First-principles data

1. aqueous-phase reaction between Si(OH)(CH3)3 and HF forming CH4 and SiF(OH)(CH3)2, 1 M undissociated species in pure water, implicit solvent only: ωB97M-V/C-PCM//B3LYP-D4 (remark: checked against only a few measurements) ΔG_rxn at 25 °C -153.1 kJ mol⁻¹
2. the aqueous reaction H2O + Si(OH)(GeH3)(SiH3)2 → Si(OH)2(SiH3)2 + GeH4, undissociated molecules at 1 mol/L in pure water, no explicit solvent: ωB97M-V/SMD//B3LYP-D4 (remark: checked against only a few measurements) ΔG_rxn at 25 °C -83.2 kJ mol⁻¹, electronic reaction energy -66.4 kJ mol⁻¹
3. aqueous-phase reaction between H2O and SiH3(GeH3) forming SiH3(OH) and GeH4, 1 M undissociated species in pure water, implicit solvent only: r2SCAN-D4/SMD//B3LYP-D4 (remark: checked against only a few measurements) ΔG_rxn at 25 °C -63.0 kJ mol⁻¹
4. aqueous-phase reaction between H2O and Si(OH)3(NHSiF3) forming Si(OH)3(NH2) and SiF3(OH), 1 M undissociated species in pure water, implicit solvent only: PBE0-D3(BJ)/SMD//B3LYP-D4 (remark: checked against only a few measurements) ΔG_rxn at 25 °C -29.8 kJ mol⁻¹